{"compound": "NaLiMo2O2Br2F8", "space_group": "P-1", "system": "scheme: MBD-FI, parts: layers", "method": "HSE06+MBD-FI", "remark": "unreliable with an alkali metal", "HSE06 exfoliation energy per unit area with many-body dispersion (MBD-FI) [meV/Å^2]": 8.0}
{"compound": "Pb2TeI2", "space_group": "R-3m", "system": "scheme: MBD-FI, parts: layers", "method": "HSE06+MBD-FI (on r²SCAN+rVV10's structures)", "HSE06 exfoliation energy per unit area with many-body dispersion (MBD-FI) [meV/Å^2]": 8.1}